formula	space group	method	remark	energy relative to the composition-weighted average of HgPbSe2 and HgPbTe2 in their P-4m2 forms [meV per atom]
Hg2Pb2Te3Se	Fmm2	SCAN	doubtful: it includes the strain energy of another functional's geometry	0.657